Calculated properties

1. Sn₃ZrSe₈ (P3̄m1, no. 164): PET-OMat-S+D3(BJ) (machine-learned potential) shear modulus (Hill average) 16.76 GPa, Young's modulus (Hill average) 43.52 GPa, elastic constant C11 99.09 GPa, elastic constant C12 38.26 GPa, elastic constant C13 20.31 GPa, elastic constant C33 30.67 GPa
2. AlAgS₂ (P3m1, no. 156): DFT (PBE) (remark: doubtful: it includes the strain energy of another functional's geometry) energy of formation -0.7 eV per atom